Simulation summary

Ca₃SeC₃ [P-6m2], -2.25% uniaxial deformation along [0001] by PBEsol => E(ε) − E(0) 4.253 meV per atom, tension-positive uniaxial stress -2.861 GPa
KAu₂PSe₄ [I222], under 1.5 GPa pressure by HSE06 => lattice parameter a 6.426 Å, b lattice parameter 8.052 Å, unit cell dimension c 8.368 Å, mass per unit volume 5.983 g/cm^3, average nearest-neighbor distance ⟨dNN⟩ 2.428 Å, distance from phosphorus to the closest atom in its first coordination shell 2.225 Å
CsRb₂Ir₃S₆ [Cm], under biaxial strain of -2% in the (001) plane by HSE06 => lowest zone-center optical phonon frequency (negative if imaginary) 67.00 cm^-1
BaTiAs₂ [P6₃/mmc], under biaxial strain of +1.2% in the (0001) plane by r2SCAN => out-of-plane strain ε⊥ for the (0001) orientation -0.876 %
In2SiGeO7 [P21] by HSE06 => mean separation ⟨d⟩ between silicon and its 4 closest neighbors 1.630 Å, mean separation ⟨d⟩ between germanium and its 4 closest neighbors 1.735 Å
Ti₂Ta₃ [R-3m] by PBEsol => lowest zone-center optical phonon frequency (negative if imaginary) 79.39 cm^-1
Na₂HgSnSe₄ [I-4] by N12 => harmonic mean of the directional hole effective masses 0.495 m₀
Li2O [P42/mnm], -1.2% biaxial strain in the (110) plane by r2SCAN => out-of-plane strain ε⊥ for the (110) orientation 0.309 %
rocksalt indium(III) nitride, +0.5% uniaxial deformation along [111] by LDA => E(ε) − E(0) 0.233 meV per atom, tension-positive uniaxial stress 1.501 GPa
Y₂TeS [P6₃/mmc] by PBEsol => mean atomic volume 23.9 Å³ per atom
Li2SrSe2 [P-3m1] by DD-r2SCANH => theoretical minimum direct band gap 4.919 eV
Ge₅Sn₃ [R3m] by r2SCAN (remark: without LO-TO splitting) => top zone-centre optical mode 260 cm^-1
Heusler MnNi2Sb [Fm-3m] by HSE06 => lowest zone-center optical phonon frequency (negative if imaginary) 115.2 cm^-1
zincblende aluminium phosphide by AFQMC => energy of cohesion 4.304 eV atom⁻¹; vs experiment: cohesive energy 4.284 eV per atom (atomization energy per formula unit)
Pb₈SSe₃Te₄ [R-3m] by PBEsol => harmonic mean of the directional hole effective masses 0.099 m₀, Voigt–Reuss–Hill shear modulus 28.52 GPa, Hill-averaged Young's modulus 71.84 GPa, elastic tensor component C11 86.53 GPa, elastic tensor component C12 24.77 GPa
Ca₂Au₂AsBi [P3m1] by optB88-vdW => near-Fermi-level density of states (DOS, window half-width ≈ 0.2 eV) 0.133 states/eV per atom